According to PET-MAD-S 1.6 (machine-learned potential), Ca2N2Se (C2/c) has an elastic Debye temperature θ_D of 366.4 K.
At the PBEsol+DMFT level, NaMnCl3 (R-3) (+3% biaxial strain in the (11-20) plane, other dimensions held) shows a largest long-lived d-shell local moment in the paramagnetic state of 4.889 μB and a maximum short-time (τ = 0) d-shell moment of 4.899 μB.